At the r²SCAN level, pre-perovskite lead titanate ((110) biaxial strain, ε = -0.75%) shows a mean electron mass of 1.15 electron masses.

According to GGA-PBEsol, NbTaNa₂O₆ (space group #123) (under +1.12% shear between [001] and [100]) (remark: doubtful) has a mean electron mass of 0.40 electron masses.

At the DFT-LDA level, PbSrRb₂Br₆ (space group #14) (-3.6% [100] uniaxial strain) shows a hole mass (harmonic mean over directions) of 0.502 m_e.

According to GW (G0W0@PBE), ordered W₀.₂₅Mo₀.₇₅S₂ (space group #25) has a calculated smallest direct gap of 1.810 eV.

At the PBE+D3(BJ) level, Sn₃TiS₇Se (space group #156) (-0.8% [1-100] uniaxial strain) shows an energy relative to the unstrained cell of 0.411 meV/atom and a uniaxial stress, positive in tension of -0.858 GPa.

According to GGA-PBE, MoCaSe₂Cl (space group #119) (remark: doubtful: it includes the strain energy of another functional's geometry) has an energy of formation of -0.9 eV per atom.

At the GGA-PBEsol level, CdVO3 (space group P4mm) shows an elastic constant C33 of 59.76 GPa, an elastic constant C44 of 3.58 GPa, a largest spin moment on one atom of 0.340 μB and a Poisson's ratio (Hill average) of 0.394.

At the GGA-PBE level, TiNbGe4 (space group F222) (-4.5% biaxial strain in the (001) plane) shows a volume of 15 Å³ per atom.

At the GGA-PBEsol level, InCuNi (space group #156) (at 10 GPa) shows a volume of 13 Å³ per atom.

At the GGA-PBEsol level, ordered Na₀.₇₅Li₀.₂₅Cl (space group #215) shows a calculated smallest direct gap of 4.935 eV.

At the HSE06@PBE level, pyrite-type CdSe₂ shows a calculated band gap of 1.5 eV.

According to PET-OMAD-S (machine-learned potential), Sn₂CsPCl₆ (space group #123) has a volume of 30 Å³ per atom.